Computed values

Calculations on the reaction cod* → cyclo[CCH2CH2CHCHCH2CH2CH]* + H* on Ru(0001) (cod: 1,5-cyclooctadiene) with optB88-vdW//rev-vdW-DF2 (remark: the same calculation in rev-vdW-DF2 missed its lab check) yield a forward activation barrier from the adsorbed reactant of 0.20 eV and an apparent activation energy relative to the gas-phase reactant of -1.84 eV.
Calculations on splitting of CH3CO* into co-products CH3* and CO* on the (111) face of molybdenum with RPBE//rev-vdW-DF2 yield a forward activation barrier from the adsorbed reactant of 0.68 eV.
With optB88-vdW//rev-vdW-DF2, we obtain for the reaction cyclo[CH(CH2CH3)CH2CH2CH2CH2]* → cyclo[C(CH2CH3)CH2CH2CH2CH2]* + H* on Rh(111) (remark: the same calculation in rev-vdW-DF2 missed its lab check) a forward activation barrier from the adsorbed reactant of 0.97 eV and an apparent activation energy relative to the gas-phase reactant of -0.03 eV.